DFT results

When the tetragonal AgRbI<sub>2</sub>(100) surface in #119 (9.0 Å thick film) is calculated with LDA, the E<sub>vac</sub> − E<sub>VBM</sub> is 5.5 eV.
When the monoclinic Ge<sub>5</sub>Si(001) surface in #11 (hydrogen-terminated film, 9.7 Å thick) is calculated with PBEsol, the E<sub>vac</sub> − E<sub>VBM</sub> is 4.4 eV.
When a 2D sheet of hexagonal YFBr<sub>2</sub> in #194 (2L) is calculated with HSE12s, the E<sub>vac</sub> − E<sub>VBM</sub> is 8.5 eV.
We ran vdW-DF2 on the (100) surface of Cd4HgSSe4 in Imm2 (8.6 Å film) and found that its E<sub>vac</sub> − E<sub>VBM</sub> is 5.9 eV.
We ran HISS+SOC on a 2D sheet of monoclinic ordered GaTe<sub>0.25</sub>S<sub>0.75</sub> in #8 (2L) (remark: doubtful) and found that its E<sub>vac</sub> − E<sub>VBM</sub> is 5.5 eV.
We ran SG4 on the (11-20) surface of Ba2Ag2AsSb in P-6m2 (4.7 Å film) and found that its E<sub>vac</sub> − E<sub>VBM</sub> is 3.5 eV.
When a (110)-oriented film of gallium nitride (t ≈ 8 Å, outermost Ga atoms replaced with Al) is calculated with HSE06, the E<sub>vac</sub> − E<sub>VBM</sub> is 5.1 eV.
We ran HSE06 on the scheelite lutetium niobate(001) surface in #88 (8.1 Å thick film) and found that its E<sub>vac</sub> − E<sub>VBM</sub> is 8.4 eV.
When the (001) surface of BiAsS3 in Pnma (19.5 Å film) is calculated with HSE06, the E<sub>vac</sub> − E<sub>VBM</sub> is 5.9 eV.
We ran MS-PBEl on a 2D sheet of monoclinic Ga<sub>5</sub>InTe<sub>3</sub>Se<sub>3</sub> in #8 (2L) (remark: doubtful) and found that its E<sub>vac</sub> − E<sub>VBM</sub> is 5.1 eV.
We ran PBEsol on the cubic barium hexafluorosilicate(110) surface in #225 (6.0 Å thick film) and found that its E<sub>vac</sub> − E<sub>VBM</sub> is 7.9 eV.
When Hg<sub>Cd</sub> in a sheet of cadmium iodide (1/16 substitution) is calculated with HISS, the E<sub>vac</sub> − E<sub>VBM</sub> is 7.3 eV.
When the monoclinic GaSr<sub>2</sub>SbP(010) surface in #11 (8.8 Å thick film) is calculated with r2SCAN-L, the E<sub>vac</sub> − E<sub>VBM</sub> is 3.9 eV.
When the orthorhombic TiWO<sub>4</sub>(110) surface in #26 (3.6 Å thick film) is calculated with r²SCAN, the E<sub>vac</sub> − E<sub>VBM</sub> is 5.0 eV.
We ran PBEsol on the tetragonal cadmium oxide(100) surface in #87 (9.0 Å thick film) and found that its E<sub>vac</sub> − E<sub>VBM</sub> is 5.1 eV.
We ran PBEsol on the (100) surface of AgCuIn2Se4 in I-42m (8.9 Å film) and found that its E<sub>vac</sub> − E<sub>VBM</sub> is 5.5 eV.